Fe7Zn (I4/mmm); r2SCAN meta-GGA; ε″ (interband, 3 eV) 17; ε″ (interband, 5 eV) 5.4
Ca2LaAlO (P4/mmm); r2SCAN meta-GGA; ε″ (interband, 3 eV) 8.5; ε″ (interband, 5 eV) 4.7
La2Y2O (P4/mmm); r2SCAN+rVV10; ε″ (interband, 0.5 eV) 66; ε″ (interband, 0.75 eV) 42; ε″ (interband, 1 eV) 39; ε″ (interband, 1.25 eV) 32; ε″ (interband, 1.5 eV) 21; ε″ (interband, 2 eV) 17
LaZn11 (I41/amd); r2SCAN meta-GGA; ε″ (interband, 0.5 eV) 71; ε″ (interband, 0.75 eV) 58; ε″ (interband, 1 eV) 41; ε″ (interband, 1.25 eV) 42; ε″ (interband, 1.5 eV) 53; ε″ (interband, 2 eV) 46
BaMgBiSb (I4/mmm); r2SCAN+rVV10; ε″ (interband, 3 eV) 13; ε″ (interband, 5 eV) 8.2
Y4Mg3Ru (P4/mmm); r2SCAN meta-GGA; ε″ (interband, 0.5 eV) 64; ε″ (interband, 0.75 eV) 39; ε″ (interband, 1 eV) 28; ε″ (interband, 1.25 eV) 21; ε″ (interband, 1.5 eV) 18; ε″ (interband, 2 eV) 15
ScZrSeS (R3m); r2SCAN meta-GGA; ε″ (interband, 3 eV) 4.7; ε″ (interband, 5 eV) 6.5
Ta2C (Pnnm); r2SCAN meta-GGA; ε″ (interband, 0.5 eV) 47; ε″ (interband, 0.75 eV) 39; ε″ (interband, 1 eV) 33; ε″ (interband, 1.25 eV) 27; ε″ (interband, 1.5 eV) 24; ε″ (interband, 2 eV) 19
PtVS2 (P63/mmc); r2SCAN meta-GGA; ε″ (interband, 3 eV) 11; ε″ (interband, 5 eV) 13
NiIr3 (P4/mmm); r2SCAN meta-GGA; ε″ (interband, 0.5 eV) 175; ε″ (interband, 0.75 eV) 107; ε″ (interband, 1 eV) 68; ε″ (interband, 1.25 eV) 56; ε″ (interband, 1.5 eV) 45; ε″ (interband, 2 eV) 34
Ru2Rh4Pt3 (C2/m); r2SCAN meta-GGA; ε″ (interband, 3 eV) 16; ε″ (interband, 5 eV) 4.1
Ti6ON (P-31c); r2SCAN meta-GGA; ε″ (interband, 3 eV) 14; ε″ (interband, 5 eV) 8.3